Computed values

Al2Cu [I4/mcm], substrate-free layer, 0.57 nm thick, parallel to the (110) plane, 5 atomic planes, both surfaces truncated at the Al plane 1.35 Å above the next Al plane
functional: RPBE on rescaled r2SCAN geometries
remark: not checked against measurements
per-atom excess energy E_exc vs. bulk (0 K, extra atoms vs. Al metal): 0.310 eV/atom
surface energy per nominal area at 0 K (excess atoms referenced to Al metal): 0.94 J/m2

Langmuir–Hinshelwood step cyclo[C(CHCH)CHCHCHCH](a) + O(a) → cyclo[C(CHC)CHCHCHCH](a) + OH(a) over Rh(111)
functional: harmonic transition-state theory on RPBE//rev-vdW-DF2
200 °C forward rate constant per site at unit coverages, log10(k/s⁻¹): 0.1
300 °C forward rate constant per site at unit coverages, log10(k/s⁻¹): 2.4
400 °C forward rate constant per site at unit coverages, log10(k/s⁻¹): 4.1
log10 of the reverse rate coefficient in s⁻¹ per surface site at 300 °C, for unit coverages of the reacting species: 4.6

amorphous WO3 with 4.1 OH per nm² (a model of tungsten's native oxide), reaction O-H* + MoO2Cl2 → O-MoO2Cl* + HCl, 1.46 nm² cell
functional: r2SCAN+rVV10
remark: this method missed its lab check on barriers; a lower path may exist; one patch of a glass that a learned potential made; other bonds change too
activation barrier relative to the adsorbed state: 0.47 eV
apparent barrier (transition state vs. separated reactants): -0.29 eV

molecule of O2 occupying an interstice in an amorphous oxide of In and Ga in the atomic ratio 1:2, relative to O2 gas with EF at the conduction band minimum, for a void-adjacent site whose q = 0 configuration is triplet O2 with neither O metal-bound
functional: HSE06
remark: a learned potential made the glass; not checked against measurements, and a related check on crystals missed; without dispersion; one site in one model
energy required to form the defect in charge state 0: 1.70 eV
energy required to form the defect in charge state -1: 0.58 eV
energy required to form the defect in charge state -2: -0.20 eV

reaction Ru(Me-amd)2(CO)2(g) + 5 CH3CH(CH3)OH(g) → Ru(s) + 5 CH3C(CH3)O(g) + 2 CH2CO(g) + 2 N2(g) + 6 CH4(g), Me-amd: N,N'-dimethylacetamidinate
functional: ωB97M(2) with measured sublimation enthalpies
remark: the same calculation in ωB97M-V missed its lab check
enthalpy change of the reaction at 298 K: 0.30 eV

OH-covered amorphous InGaZnO4 (6.9 nm⁻²), etch step *Ga + *OH + HF(g) + NH3(g) → *Ga-F + H2O(g) + NH3(g) (HF turning OH into H2O, with NH3 as the proton's relay, with its F going to Ga), surface unit cell of 1.16 nm²
functional: RPBE//r2SCAN+rVV10
remark: not checked against measurements; a higher saddle may lie on the way; one patch of a glass that a learned potential made; the saddle covers only a later part of the step; the surface is metastable, as it has a lower form
activation energy referenced to the starting configuration of the path: 0.35 eV
energy of the transition state relative to the isolated reactants: -0.55 eV
Ea,overall (largest rise from any state to a later one, incl. desorption): 0.37 eV

Gd impurity replacing Hf at the 180° DW on (010) in the polar o-phase (Pca2_1) of HfO2, tetragonal order reversed and polar layers in registry across the DW (local Pbca structure), defect charge -1, site (0, 0, 0) of the nonpolar reference cell, 1 defect/53 Å² of DW
functional: LDA on r2SCAN+rVV10 geometries
remark: not checked against measurements; uncorrected for its images' field, which can attract the wall
Eb to the domain wall (positive if attractive): 0.045 eV
magnitude of the energy change of the defect from one domain to the other: 0.000 eV

reaction 15 CoSi2(s) + Co(EtCp)2(g) → 16 CoSi(s) + 14 SiC(s) + 9 H2(g)
functional: optB88-vdW//rev-vdW-DF2
remark: this method missed its lab check, putting depositions too far uphill
electronic energy change of the reaction, ΔE: -7.06 eV
free energy of reaction, ΔGr, at 200 °C and a partial pressure of 1 bar for each gas: -12.35 eV
free energy of reaction, ΔGr, at 300 °C and a partial pressure of 1 bar for each gas: -13.06 eV
free energy of reaction, ΔGr, at 400 °C and a partial pressure of 1 bar for each gas: -13.76 eV

gaseous InCl2(OtBu)⁻, doublet, anion of: (tert-butoxo)dichloroindium
functional: ωB97X-D3(BJ)
centre-to-ligand In–Cl distance: 2.446 Å
In–O separation: 2.048 Å
bond angle ∠(Cl–In–Cl): 106 degrees
narrowest Cl–In–O angle: 107 degrees
largest chlorine–indium–oxygen bond angle: 110 degrees

GeF3-H + H2O2 reaction (Ge–H oxidation, aqueous), stepwise oxidation mechanism, 3 additional explicit waters, etchant concentration 1 mol/L
functional: DLPNO-CCSD(T)/CBS//B3LYP-D4 plus ωB97M-V/SMD solvation
remark: this method missed its lab check; the change with temperature is unreliable; ωB97M-V's barriers for Ge and SiGe are far above those from measured etch rates
log₁₀(k_TST/s⁻¹) per bond (80 °C, [etchant] = 1 M): -7.3

gaseous SnEt, name: ethyltin
functional: CCSD(T)//ωB97X-D3(BJ)
remark: not checked against measurements
first vertical ionization energy: 6.73 eV
adiabatic IE: 6.71 eV
vertical electron affinity (VEA): 0.93 eV
adiabatic electron affinity EA_ad: 0.98 eV
anion vertical electron detachment energy (VEDE): 0.99 eV

diamond cubic Si [Fd-3m], interstitial B, in the growth that favours it most, with chemical potentials relative to the elements of -0.06 eV for B
functional: r2SCAN with HSE06 band edges
remark: a lower state may be missing; the defect may not keep this charge in a larger cell; not checked against measurements
formation energy E_f of the defect with charge -2 for a Fermi level at the top of the valence band: 6.48 eV

dissociation of gaseous ZnH2⁺ into ZnH and H⁺
functional: ωB97M-V//ωB97X-D3(BJ)
remark: not checked against measurements
D(0 K): 6.21 eV

perovskite SrTiO3 with 1 Y for Ti and 1 interstitial H in 4 formula units, lowest arrangement found, stress-free, space group P1, pseudocubic axes a ≤ b ≤ c
functional: PBEsol
remark: the same calculation in PBEsol on the r2SCAN+rVV10 structure missed its lab check
electronic dielectric constant along a: 5.34
optical dielectric constant along the b axis: 4.88
high-frequency dielectric constant along c: 4.89

Mo/N-terminated β-Mo2N(001) with adsorbed MoO2(HCl)(NH)
functional: rev-vdW-DF2
remark: some starts fell apart, so it may be short-lived
shortest bond from adsorbate Mo to surface Mo: 2.65 Å
minimum bond length from adsorbed-species nitrogen to surface molybdenum: 2.03 Å
minimum bond length from adsorbed-species oxygen to surface molybdenum: 2.00 Å
d_Mo–Cl of the adsorbed species: 2.92 Å
d_Cl–H of the adsorbed species: 1.32 Å
d_Mo–N of the adsorbed species: 1.93 Å

rutile TiO2 with 4 O replaced by F and 1 titanium vacancy in a supercell of 16 formula units, lowest-energy configuration found, relaxed to zero stress, space group P1, parent rutile axes with a ≤ b
functional: r2SCAN+rVV10
remark: not checked against measurements
lattice parameter a: 4.599 Å
unit-cell dimension b: 4.599 Å
c lattice parameter: 2.946 Å
volume per formula unit: 31.15 Å3
max(abs(α − 90°), abs(β − 90°), abs(γ − 90°)): 0.3 degrees